Calculated properties

According to RPBE, diffusion of the N self-interstitial along the Σ5 (210)[001] symmetric tilt grain boundary in rock-salt TiN (remark: not checked against measurements) has a segregation energy relative to the same defect in bulk TiN (negative = favourable) of -3.63 eV.